A neutral Ni vacancy (site 3 of 5) in Ni12FeMn3 (Cmmm, No. 65) (relative to the pure elements, supercell of 32 atoms) was studied in r2SCAN+rVV10, where its E_form equals 2.19 eV.

the Ru3Mo2W(11-20) surface (P-6m2, No. 187) (4.1-Å-thick slab) was studied in GAM (remark: doubtful: it includes the strain energy of another functional's geometry), where its E_surf equals 3.11 J/m2.

An As-for-Se substitution (next to 1 Cu and 2 Ga) in Ga4InCuSe8 (P-42m, No. 111) (1/16 substitution) was studied in AM05 (remark: doubtful), where its total spin magnetic moment of the cell equals 0.309 μB and its largest atomic spin magnetic moment equals 0.087 μB.

Ni4MnSi6 (I-42m, No. 121) was studied in LDA, where its net magnetic moment μ equals 0.31 Bohr magnetons per atom.

Within HSE, the RhNb3(110) surface (Fm-3m, No. 225) (4.5-Å-thick slab) is found to have an electronic DOS in a window of about ±0.2 eV centered on the Fermi energy of 0.576 states/eV per atom.

The neutral O self-interstitial in VTi2O5 (C2/c, No. 15) (supercell of 32 atoms) was studied in r²SCAN (remark: doubtful), where its total spin magnetic moment of the cell equals 8 μB.

VF3 (Pm-3m, No. 221) was studied in HSE, where its largest atomic spin magnetic moment equals 1.883 μB.

the CoLaSrH6(110) surface (F-43m, No. 216) (5.1-Å-thick slab) was studied in PBEsol+SOC, where its net magnetic moment μ equals 0.06 Bohr magnetons per atom.